First-principles data

Within HSE06, the Mn_Si defect in β-silicon nitride [P63/m] (charge 0, spin 3/2, about Cs symmetry, nucleus: Mn with 4 N at 1.80 to 1.85 Å, part of the defect and with the most spin) (remark: transition-metal guests' couplings missed their lab check; the orbital term is left out, and may be large) is found to have a ⁵⁵Mn principal hyperfine coupling constant of smallest magnitude of -50.5 MHz, a ⁵⁵Mn principal hyperfine coupling constant of intermediate magnitude of -65.4 MHz, a largest-magnitude principal value of the ⁵⁵Mn hyperfine tensor of -161 MHz and a core-polarization contribution to the ⁵⁵Mn isotropic hyperfine constant of -228 MHz.
Within HSE06, Mn on Ga's site in wurtzite GaN [P63mc] (charge -1, spin 5/2, about C3v symmetry, nucleus: Mn with 4 N at 2.07 to 2.08 Å, part of the defect and with the most spin) (remark: transition-metal guests' couplings missed their lab check; the orbital term is left out, and may be large) is found to have a ⁵⁵Mn principal hyperfine coupling constant of smallest magnitude of -108 MHz, a ⁵⁵Mn principal hyperfine coupling constant of intermediate magnitude of -108 MHz, a largest-magnitude principal value of the ⁵⁵Mn hyperfine tensor of -108 MHz and a core-polarization contribution to the ⁵⁵Mn isotropic hyperfine constant of -224 MHz.